Calculated properties

Within DFT-r2SCAN, Pd5ZnI (P4/mmm, #123) is found to have a crystal density of 9.92 g/cm3, a formation energy with respect to competing phases of 108 meV per atom, a cohesive energy (E_coh) of 3.48 eV atom⁻¹ and a density of states at the Fermi level of 0.57 per eV per atom. Cs8LaIr7O24 (R-3m) was studied in DFT-r2SCAN, where its crystal density equals 6.88 g/cm3, its formation energy with respect to competing phases equals -16 meV per atom and its cohesive energy (E_coh) equals 4.56 eV atom⁻¹. Cu2Ti8Se16I (R3m, #160) was studied in r2SCAN+rVV10, where its crystal density equals 4.62 g/cm3, its formation energy with respect to competing phases equals 53 meV per atom, its cohesive energy (E_coh) equals 4.54 eV atom⁻¹ and its density of states at the Fermi level equals 0.34 per eV per atom. La5Ni2Si3 (Cmcm) was studied in DFT-r2SCAN, where its crystal density equals 6.03 g/cm3, its formation energy with respect to competing phases equals 43 meV per atom, its cohesive energy (E_coh) equals 4.92 eV atom⁻¹ and its density of states at the Fermi level equals 0.69 per eV per atom. Ba6PbCo2W3O18 (P-3m1, #164) was studied in DFT-r2SCAN, where its crystal density equals 7.64 g/cm3, its formation energy with respect to competing phases equals 40 meV per atom and its cohesive energy (E_coh) equals 5.89 eV atom⁻¹. TiNbTc (I4mm, #107) was studied in DFT-r2SCAN, where its crystal density equals 8.24 g/cm3, its formation energy with respect to competing phases equals -7 meV per atom, its cohesive energy (E_coh) equals 6.17 eV atom⁻¹ and its density of states at the Fermi level equals 0.79 per eV per atom. Co10Ge3Si7 (Pmc21) was studied in DFT-r2SCAN, where its crystal density equals 6.98 g/cm3, its formation energy with respect to competing phases equals 45 meV per atom, its cohesive energy (E_coh) equals 4.90 eV atom⁻¹ and its density of states at the Fermi level equals 0.03 per eV per atom. Hf7Ni8Sn4Sb4 (I-4m2, #119) was studied in r2SCAN+rVV10, where its crystal density equals 10.18 g/cm3, its formation energy with respect to competing phases equals 9 meV per atom and its cohesive energy (E_coh) equals 5.51 eV atom⁻¹. MoSi2-type Au2Al was studied in DFT-r2SCAN, where its crystal density equals 14.22 g/cm3, its formation energy with respect to competing phases equals 18 meV per atom, its cohesive energy (E_coh) equals 3.79 eV atom⁻¹ and its density of states at the Fermi level equals 0.22 per eV per atom. CsNa3In4Te8 (Pccm, #49) was studied in r2SCAN+rVV10, where its crystal density equals 5.33 g/cm3, its formation energy with respect to competing phases equals 8 meV per atom and its cohesive energy (E_coh) equals 2.94 eV atom⁻¹. Within DFT-r2SCAN, Zr4BC (Imma) is found to have a crystal density of 5.90 g/cm3, a formation energy with respect to competing phases of 82 meV per atom, a cohesive energy (E_coh) of 6.65 eV atom⁻¹ and a density of states at the Fermi level of 0.63 per eV per atom. Cu3B5O9 (P2_12_12_1, #19) was studied in DFT-r2SCAN, where its crystal density equals 4.16 g/cm3, its formation energy with respect to competing phases equals 117 meV per atom and its cohesive energy (E_coh) equals 5.94 eV atom⁻¹.